DFT results

DFT-HSE06 predicts that a (110) slab of TiVO4 (space group C2221) (4.6 Å thick layer) has a largest atomic spin magnetic moment of 0.803 Bohr magnetons. PET-OMat-S+D3(BJ) (machine-learned potential) predicts that a neutral Rh vacancy in CdRhF6 (space group R-3) (32-atom cell, from the pure elements) has a defect formation energy of 9.28 eV. Experiment gives GaP (zinc-blende, F-43m) a surface energy of 1.9 J/m² ((110) face). DFT-PBEsol gives a (001) slab of NaCl-type GaP (7.6 Å thick layer) a γ_surf of 0.58 J/m2. DFT-HSE06 predicts that a neutral Li interstitial in Ta2O5 (space group Cmmm) (28-atom cell, from the pure elements) (remark: doubtful: it includes the strain energy of another functional's geometry) has a defect formation energy of -1.13 eV.